formula & symmetry & method & 300 K effective moment of the f-block ion in the free-ion limit [Bohr magnetons] \\
\hline
Yb3Al2O5F2 & I4/mmm & the free ion's multiplets & 0.00 \\
NaEuMo2O8 & I-4m2 & the free ion's multiplets & 3.1 \\
RbEuAs2O7 & R3m & the free ion's multiplets & 3.1 \\
Eu(OH)2Br & P21/m & the free ion's multiplets & 3.1 \\